Q: What does DFT-PBE give for NiPdCoFe (Pmm2) (on the lattice of FePtPdNi)?
A: The mean distance to the nearest neighbour is 2.621 Å and the mean distance from the Co site to its 12 nearest neighbours is 2.648 Å.

Task: estimate the DFT-PBE result for a sheet of Mo2Se2STe (remark: doubtful).
Answer: electron affinity 3.50 eV